Computed values

r²SCAN predicts that an O atom (bonded to 2 In and 1 Zn; 3.81 Å from the defect) at an O vacancy holding one H (charge -1; as H on metal; the missing O was bonded to 2 In, 1 Ga and 1 Zn; nearest metals Zn at 1.6 Å, In at 2.0 Å, In at 2.7 Å, Ga at 3.3 Å and Zn at 3.4 Å) in amorphous InGaZnO4 of low density (5.53 g/cm³) (remark: such values missed their lab check; a learned potential made the glass; metals trap two of the electrons, and in HSE06 such forms are almost never as stable as charge +1; includes a lasting rearrangement of the glass) has a NQCC C_Q for ¹⁷O of 4.38 MHz and a quadrupole asymmetry parameter η of 0.48.